Simulation summary

At the MACE-MPA-0 (machine-learned potential) level, HfZr2TiO8 (I-4) (+2% uniaxial strain along [110], other dimensions held) shows a strain-induced change in total energy of 3.457 meV atom⁻¹ and a σ_uniaxial (tensile > 0) of 4.872 GPa.
At the DFT (LDA) level, Sr2ZnN2 (I4/mmm) (+2% biaxial strain in the (100) plane) shows a strain-induced change in total energy of 8.284 meV atom⁻¹ and a mean in-plane stress σ∥ (positive = tensile) of 3.619 GPa.
At the PET-OMat-S (machine-learned potential) level, BaGaGeH (P3m1) (+4.5% equibiaxial strain in (11-20)) shows a strain-induced change in total energy of 22.53 meV atom⁻¹ and a mean in-plane stress σ∥ (positive = tensile) of 3.298 GPa.
At the PET-OMAD-S (machine-learned potential) level, hcp palladium (P6_3/mmc) (-1% equibiaxial strain in (10-10)) shows a strain-induced change in total energy of 1.518 meV atom⁻¹ and a mean in-plane stress σ∥ (positive = tensile) of -1.552 GPa.
At the PET-OMat-S+D3(BJ) (machine-learned potential) level, H6LiSrTi (F-43m) (uniaxial [111] strain of -3%) shows a strain-induced change in total energy of 1.941 meV atom⁻¹ and a σ_uniaxial (tensile > 0) of -1.641 GPa.
According to DFT (LDA), 2H-tungsten diselenide (+2.4% equibiaxial strain in (0001)) has a strain-induced change in total energy of 16.34 meV atom⁻¹ and a mean in-plane stress σ∥ (positive = tensile) of 5.407 GPa.
According to SevenNet-0+D3(BJ) (machine-learned potential), GeO8Si3 (C2/m) (+1% biaxial (100) strain at constant perpendicular cell length) has a strain-induced change in total energy of 3.635 meV atom⁻¹ and a mean in-plane stress σ∥ (positive = tensile) of 6.893 GPa.
At the MACE-MPA-0 (machine-learned potential) level, tetratantalum hafnium pentacarbide (Immm) (uniaxial ε_[001] = +1%, ε⊥ = 0) shows a strain-induced change in total energy of 2.273 meV atom⁻¹ and a σ_uniaxial (tensile > 0) of 6.334 GPa.
At the DFT (r2SCAN) level, Bi5Sb3 (R3m) (uniaxial [11-20] strain of +0.8%) shows a strain-induced change in total energy of 0.294 meV atom⁻¹ and a σ_uniaxial (tensile > 0) of 0.432 GPa.
According to DFT-PBE, ZnTe (F-43m) (+1.5% biaxial strain in the (110) plane) has a strain-induced change in total energy of 3.339 meV atom⁻¹ and a mean in-plane stress σ∥ (positive = tensile) of 1.268 GPa.
At the PBEsol+D3 level, In4As3Sb (Amm2) (-4.5% biaxial strain in the (001) plane) shows a strain-induced change in total energy of 28.40 meV atom⁻¹ and a mean in-plane stress σ∥ (positive = tensile) of -3.573 GPa.
At the DFT-PBEsol level, Fe2Co3Ni3 (Pmmm) (+4.5% biaxial strain in the (001) plane, other dimensions held) (remark: doubtful) shows a strain-induced change in total energy of 57.24 meV atom⁻¹.
According to DFT-PBE, trigonal Te (P3121) (-1.2% uniaxial strain along [1-100]) has a strain-induced change in total energy of 0.331 meV atom⁻¹ and a σ_uniaxial (tensile > 0) of -0.233 GPa.
According to PET-OMAD-S+D3(BJ) (machine-learned potential), LiAuI4 (P21/c) (+0.5% biaxial strain in the (001) plane) has a strain-induced change in total energy of 0.179 meV atom⁻¹ and a mean in-plane stress σ∥ (positive = tensile) of 0.189 GPa.
At the DFT (r2SCAN) level, HgMgS2 (R3m) (+3% equibiaxial strain in (0001)) shows a strain-induced change in total energy of 13.53 meV atom⁻¹ and a mean in-plane stress σ∥ (positive = tensile) of 2.964 GPa.
At the GFN1-xTB (tight binding) level, B3 beryllium selenide (under +4.5% shear between [110] and [001]) shows a strain-induced change in total energy of 9.425 meV atom⁻¹ and a tangential stress of 3.950 GPa.